First-principles data

Electrons in Mg3WO6 in P21/c was studied in HSE06 + SOC, where its S (900 K, doping 1e+18 cm⁻³) equals -778 uV/K, its S (900 K, doping 1e+19 cm⁻³) equals -580 uV/K, its S (900 K, doping 1e+20 cm⁻³) equals -382 uV/K and its S (900 K, doping 1e+21 cm⁻³) equals -188 uV/K.
SrSi2O5 in #64 was studied in r2SCAN, where its dE_g/dT at 300 K equals -0.88 meV/K, its zero-point renormalisation (ZPR) of E_g equals -738 meV, its ΔE_g at 300 K relative to the static-lattice gap equals -881 meV, its ΔE_g (0 K → 300 K) equals -143 meV and its directionally averaged high-frequency permittivity equals 3.20.